Simulation summary

| Crystal | Symmetry | Functional | Cu 3d orbital occupancy per atom | Occupied Cu 3d band center relative to the Fermi level [eV] | Sn 5s orbital occupancy per atom | Occupied Sn 5s band center relative to the Fermi level [eV] | Sn 5p orbital occupancy per atom | Occupied Sn 5p band center relative to the Fermi level [eV] |
|---|---|---|---|---|---|---|---|---|
| CaCuSn | Pnma | r²SCAN | 9.8 | -3.00 | 1.6 | -7.41 | 3.8 | -2.21 |